DFT results

Compound & Space group & System & Functional & Volume [Å³ per atom] \\
\hline
orthorhombic BiGd4SbO4 & No. 59 & 2 + 2 superlattice & MACE-MPA-0 (machine-learned potential) & 20.7 \\
BaCoRhP2 & I-4m2 & - & PET-OMat-S (machine-learned potential) & 19.2 \\